First-principles data

orthorhombic ordered Hf1.5Zr1.5CN2 (space group No. 38)
functional: GGA-PBE
cell volume per atom: 12 A^3/atom

orthorhombic Pd2SeO (space group No. 69)
functional: DFT-LDA
enthalpy of mixing ΔH_mix from the P42/mmc end members PdO and PdSe: 209.2 meV/atom

CoFe, (110) slab, about 12 Å thick, with ruthenium in place of the outermost iron
functional: GGA-PBE
DOS at E_F: 0.780 states/eV per atom
spin polarisation near the Fermi level: -40.85 %
largest local spin magnetic moment μ_spin: 2.846 μ_B

monoclinic Ga6TeSe3S2 (space group No. 8)
functional: PBE+D3(BJ)
hole effective mass (harmonic mean over directions): 0.267 m_0

trigonal GaAlNP (space group No. 156)
functional: GGA-PBEsol
lattice constant a: 3.461 Å
c lattice constant: 5.796 Å

thortveitite-type In2Ge2O7 (space group C2/m)
functional: DFT-LDA
remark: doubtful: it includes the strain energy of another functional's geometry
E_form: -1.9 eV per atom

graphite (C) (space group No. 194), nanosheet, 3-layer slab
functional: r²SCAN+rVV10
energy of cleavage: 0.4 J/m^2

Ti5Al (space group P-62m)
functional: GGA-PBE
cell volume per atom: 17 A^3/atom

NiAs-type CrSb, (11-20)-oriented surface, 3.9 Å thick film
functional: GGA-PBEsol
vacuum work function: 5.1 eV

Ga2AlPAs2 (space group P3m1), (11-20) surface, 8.0 Å film
functional: SCAN
remark: doubtful: it includes the strain energy of another functional's geometry
specific surface energy: 0.8 J/m^2

4H-SiC (space group No. 186), (10-10)-oriented surface, slab thickness 10.7 Å, H-passivated
functional: PBE+D4
remark: doubtful: it includes the strain energy of another functional's geometry
surface formation energy with respect to the bulk and H2 molecules: 0.233 J/m^2

ZrNCl (space group R-3m), sheet, 2 layers
functional: PBE+D3(BJ)
electron effective mass m*: 0.57 m_0